Calculated properties

With r2SCAN, we obtain for Cu₂Sb (dicopper antimonide) [P4/nmm, #129] an electronic density of states near the Fermi level (within about 0.2 eV) of 0.271 states/eV per atom.

With PBEsol, we obtain for WMoN [R3m] (at 4.5 GPa) an electronic density of states near the Fermi level (within about 0.2 eV) of 0.542 states/eV per atom and a mean carrier speed at the Fermi energy of 4.101 10⁵ m/s.

Calculations on MoCrSi₂ [P2₁, #4] ((100) plane strained biaxially by +1.6%, remaining dimensions unchanged) with TPSS yield an electronic density of states near the Fermi level (within about 0.2 eV) of 0.924 states/eV per atom.

With r2SCAN, we obtain for TiNiAl₂ [Pmc2₁, #26] ((100) plane strained biaxially by +3%, remaining dimensions unchanged) an electronic density of states near the Fermi level (within about 0.2 eV) of 0.765 states/eV per atom.

With TPSS, we obtain for NiCoSi₂ [P4/mmm, #123] (using the IrCoSi₂ cell parameters) an electronic density of states near the Fermi level (within about 0.2 eV) of 0.615 states/eV per atom and a mean carrier speed at the Fermi energy of 3.811 10⁵ m/s.

Calculations on PtWSi [P6̄2m, #189] (P = 3 GPa) with PBE yield an electronic density of states near the Fermi level (within about 0.2 eV) of 0.507 states/eV per atom.

With PBEsol, we obtain for TaZrCN [P3m1, #156] (under uniaxial strain of +2.4% in the [11̄00] direction) an electronic density of states near the Fermi level (within about 0.2 eV) of 0.721 states/eV per atom, a mean carrier speed at the Fermi energy of 2.971 10⁵ m/s, an E_strain of 8.097 meV/atom and a σ (uniaxial, tension positive) of 9.702 GPa.

Calculations on CoPt₂Ni [Cm, #8] (under uniaxial strain of -1% in the [100] direction) with PBE yield an electronic density of states near the Fermi level (within about 0.2 eV) of 1.163 states/eV per atom, a mean carrier speed at the Fermi energy of 2.862 10⁵ m/s, a spin polarization near the Fermi level of -55.68 % and a largest local magnetic moment (spin contribution) of 1.863 Bohr magnetons.